First-principles data

* mullite-type BiMn2O5: RPBE (remark: in its own antiferromagnetic order) net magnetization 0.00 μ_B/atom
* Pb4(BO3)2(SO4) in P21/c, #14: PBE+D3 formation energy per atom -1.70 eV/atom